{"compound": "dissociative electron ionisation of an isolated HfCl(NH2)2 molecule giving neutral Hf(NH2)2, Cl⁺ and 2 outgoing electrons", "method": "r2SCAN-D4//ωB97X-D3(BJ)", "remark": "not checked against measurements; the spin-orbit correction may lower a closed shell slightly too much", "reaction threshold energy from thermochemistry at 0 K [eV]": 18.74}
{"compound": "reaction Co2(CO)8(g) + e⁻ → Co(CO)4⁺(g) + Co(CO)4⁻(g) + e⁻", "method": "ωB97M-V//ωB97X-D3(BJ)", "remark": "not checked against measurements; a ground state's spin is unsure", "reaction threshold energy from thermochemistry at 0 K [eV]": 5.32}
{"compound": "gas-phase ion-pair formation e⁻ + MoCp2(OMe)2 → MoCp2(OMe)⁺ + OCH3⁻ + e⁻", "method": "ωB97M-V//ωB97X-D3(BJ)", "remark": "not checked against measurements", "reaction threshold energy from thermochemistry at 0 K [eV]": 6.31}
{"compound": "gas-phase dissociative electron attachment e⁻ + Ru(C4H6)(CO) → Ru(CO)⁻ + 1,3-C4H6", "system": "ligand: butadiene", "method": "r2SCAN-D4//ωB97X-D3(BJ)", "remark": "not checked against measurements", "reaction threshold energy from thermochemistry at 0 K [eV]": 1.48}